r²SCAN predicts that MgAl2S4 (No. 121) has a bulk modulus B_0 of 48 GPa.
PET-MAD-S 1.6 (machine-learned potential) gives BeZn3TeS3 (No. 160) a bulk modulus B_0 of 70 GPa.
r²SCAN gives Ca2CdPAs (Cmc21) a bulk modulus B_0 of 51 GPa.
MACE-MPA-0 (machine-learned potential) predicts that Pd8Ga6SnGe (R3) has a bulk modulus B_0 of 109 GPa.
GGA-PBEsol gives Zn2SiF8 (No. 12) a bulk modulus B_0 of 76 GPa.
PET-OMat-S (machine-learned potential) predicts that La6PtSe5 (No. 12) has a bulk modulus B_0 of 64 GPa.
r²SCAN gives Ca4PoTe3 (No. 221) a bulk modulus B_0 of 39 GPa.
MEAM (force field) predicts that MnFe2Co3 (No. 123) has a bulk modulus B_0 of 200 GPa.
PET-OMat-S (machine-learned potential) gives Ca4AgAu2Bi (No. 166) a bulk modulus B_0 of 33 GPa.
PET-OMat-S (machine-learned potential) predicts that RbTl2ClBr2 (No. 8) has a bulk modulus B_0 of 15 GPa.
PET-OMAD-S (machine-learned potential) predicts that InAl4PSb4 (No. 82) has a bulk modulus B_0 of 54 GPa.
SevenNet-l3i5 (machine-learned potential) gives Ag2In2S3O (No. 6) a bulk modulus B_0 of 35 GPa.